* orthorhombic YPtZn2Al (Imm2): r2SCAN EFG Vzz (Pt) 15.7 ×10²¹ V/m², platinum electric field gradient (EFG) asymmetry parameter 0.79
* orthorhombic CeIrGe (Pnma): r2SCAN EFG Vzz (Ir) 28.1 ×10²¹ V/m², iridium electric field gradient (EFG) asymmetry parameter 0.15, Ir quadrupolar coupling constant CQ (absolute value) 555 MHz, highest-frequency Ir NQR line 278 MHz, EFG Vzz (Ge) 7.79 ×10²¹ V/m²
* tetragonal LaNiAuSi2 (I-4m2): r2SCAN EFG Vzz (La) 0.43 ×10²¹ V/m², La quadrupolar coupling constant CQ (absolute value) 2.12 MHz, highest-frequency La NQR line 0.454 MHz
* tetragonal SrPtGe2Si (I4mm): r2SCAN EFG Vzz (Pt) -11.3 ×10²¹ V/m², platinum electric field gradient (EFG) asymmetry parameter 0.00
* Sr2Au2Ga (C2/c): r2SCAN EFG Vzz (Au) 31.3 ×10²¹ V/m², gold electric field gradient (EFG) asymmetry parameter 0.23
* tetragonal CrSnIrO6 (P42nm): r2SCAN+U EFG Vzz (Ir) 24.1 ×10²¹ V/m², iridium electric field gradient (EFG) asymmetry parameter 0.18, Ir quadrupolar coupling constant CQ (absolute value) 475 MHz, highest-frequency Ir NQR line 239 MHz
* tetragonal TiRhPtAl (I-4m2): r2SCAN EFG Vzz (Pt) -1.89 ×10²¹ V/m², platinum electric field gradient (EFG) asymmetry parameter 0.00
* tetragonal Ag2AuSb (P4/mmm): r2SCAN EFG Vzz (Au) -1.28 ×10²¹ V/m², gold electric field gradient (EFG) asymmetry parameter 0.00, Au quadrupolar coupling constant CQ (absolute value) 16.9 MHz, highest-frequency Au NQR line 8.44 MHz
* rhombohedral Ba2Ni2Si (R-3m): r2SCAN+rVV10 EFG Vzz (Si) 4.31 ×10²¹ V/m²
* orthorhombic Sr3Pt2Au (Cmmm): r2SCAN EFG Vzz (Pt) 2.26 ×10²¹ V/m², platinum electric field gradient (EFG) asymmetry parameter 0.60, EFG Vzz (Au) 1.99 ×10²¹ V/m², gold electric field gradient (EFG) asymmetry parameter 0.50, Au quadrupolar coupling constant CQ (absolute value) 26.3 MHz, highest-frequency Au NQR line 13.7 MHz
* SrIrSb (C2/m): r2SCAN+rVV10 EFG Vzz (Ir) 28.0 ×10²¹ V/m², iridium electric field gradient (EFG) asymmetry parameter 0.63
* BaAuSbTe3 (P21/m): r2SCAN+rVV10 EFG Vzz (Au) 5.59 ×10²¹ V/m², gold electric field gradient (EFG) asymmetry parameter 0.93